Q: What does r²SCAN+U+rVV10 give for Mn2F5 (space group C2/c)?
A: The calculated min. direct gap is 0.94 eV.

Task: estimate the r²SCAN+U result for Ba4FeTaO8 (space group Cmmm, orthorhombic).
Answer: current spin polarization along the optimal direction 0.0 %, maximum altermagnetic spin splitting 0.00 eV and avg. altermagnetic splitting ΔE_avg 0.000 eV

Task: estimate the HSEsol result for LaYCu2Te4 (space group P-3m1, trigonal).
Answer: net spin moment 0.0 Bohr magnetons per atom

Q: What does HSE06 give for KLiMg2H6 (space group C2/m, monoclinic)?
A: The volume per atom is 14 Å³/atom.

Q: What does r²SCAN+U give for Ag2MnF6 (space group P-31m, trigonal)?
A: The D_calc is 5.19 g/cc and the signed distance to the hull of all other phases (positive above) is -16 meV per atom.

Task: estimate the r²SCAN result for Ba4Se3Cl2 (space group R-3m, rhombohedral).
Answer: volume per atom 35 Å³/atom

Q: What does r²SCAN give for Y2Cu2SeS3 (space group P-1, triclinic)?
A: The calculated min. direct gap is 1.30 eV.

Q: What does r²SCAN+rVV10 give for CsInBr3 (space group P21/c)?
A: The enthalpy of formation is -1.4 eV atom⁻¹.

Q: What does r²SCAN give for double perovskite La2CoFeO6 (space group P21/c)?
A: The enthalpy of formation is -2.6 eV atom⁻¹.

Task: estimate the r²SCAN result for TlLaO3 (space group R-3, rhombohedral).
Answer: net spin moment 0.0 Bohr magnetons per atom

Task: estimate the r²SCAN+rVV10 result for KTaS3 (space group Cc, monoclinic).
Answer: net spin moment 0.0 Bohr magnetons per atom

Q: What does r²SCAN give for Tl3Mo3Se4 (space group P63/m, hexagonal) (spin-unpolarized)?
A: The volume per atom is 26 Å³/atom.

Task: estimate the r²SCAN result for cubic MgNbF6.
Answer: max. atomic moment 0.48 Bohr magnetons, μ_0M 0.00 T and energy by which FM order is favored over the best competing order -1 meV per magnetic atom

Q: What does r²SCAN give for Cs2CuRhI6 (space group Fm-3m, cubic)?
A: The net spin moment is 0.0 Bohr magnetons per atom.

Task: estimate the HSE06 result for Ni2In-type SrF2.
Answer: calculated min. direct gap 8.16 eV, D_calc 4.84 g/cc and signed distance to the hull of all other phases (positive above) 172 meV per atom
In the lab, SrF2 (Fm-3m) shows a density of 4.24 g/cm³ (theoretical full density).

Q: What does HSE06 give for KMgSb (space group P4/nmm, tetragonal)?
A: The calculated E_g is 1.9 eV.

Task: estimate the r²SCAN result for TlHgF3 (space group R3m, rhombohedral).
Answer: shear modulus 9 GPa and E 25 GPa

Q: What does HSE06 give for Sr2BeP2 (space group Cmc21, orthorhombic)?
A: The enthalpy of formation is -1.0 eV atom⁻¹.

Task: estimate the r²SCAN result for ErS2 (space group I4/mcm, tetragonal).
Answer: D_calc 6.40 g/cc, signed distance to the hull of all other phases (positive above) 372 meV per atom and electronic DOS g(E_F) 0.56 per eV per atom

Task: estimate the HSEsol result for Cs2Zn3TeS3 (space group Pna21, orthorhombic).
Answer: calculated E_g 3.3 eV

Q: What does vdW-DF-cx give for CuI (space group C2/m, monoclinic)?
A: The enthalpy of formation is 0.0 eV atom⁻¹.
Measurements on CuI (F-43m) find a formation enthalpy of -68.2 kJ/mol, or -0.353 eV/atom (298 K).

Task: estimate the r²SCAN+U result for Zn4FeScO7 (space group P3m1, trigonal).
Answer: signed distance to the hull of all other phases (positive above) 18 meV per atom

Q: What does r²SCAN give for β-CaAlF5?
A: The net spin moment is 0.0 Bohr magnetons per atom.

Task: estimate the GGA-PBE result for Th3Co2Si2 (space group Immm, orthorhombic).
Answer: volume per atom 21 Å³/atom

Task: estimate the HSE06 result for BaHgO2 (space group R-3m, rhombohedral).
Answer: calculated min. direct gap 3.99 eV

Q: What does r²SCAN+U give for CsFeF4 (space group I-42m, tetragonal)?
A: The D_calc is 3.07 g/cc.

Task: estimate the r²SCAN+rVV10 result for CuF2·2H2O (space group C2/m, monoclinic).
Answer: net spin moment 0.0 Bohr magnetons per atom

Q: What does r²SCAN give for Cs2SbCl6 (space group P4/mmm, tetragonal)?
A: The D_calc is 3.42 g/cc, the signed distance to the hull of all other phases (positive above) is -20 meV per atom and the cohesion energy is 2.92 eV atom⁻¹.

Task: estimate the r²SCAN result for KCa2Sb2 (space group I4/mmm, tetragonal).
Answer: D_calc 3.22 g/cc, signed distance to the hull of all other phases (positive above) 201 meV per atom and cohesion energy 2.86 eV atom⁻¹

Q: What does r²SCAN+D4 give for PtBr2 (space group C2/m, monoclinic)?
A: The enthalpy of formation is -0.2 eV atom⁻¹.
Experimentally, PtBr2 (phase not stated) has a formation enthalpy of -82 kJ/mol (298 K).

Task: estimate the GGA-PBE result for Sc4CuAg3 (space group Im-3m, cubic).
Answer: volume per atom 20 Å³/atom

Q: What does GGA-PBE give for Gd5CuSb3 (space group P63/mcm, hexagonal)?
A: The enthalpy of formation is -0.9 eV atom⁻¹.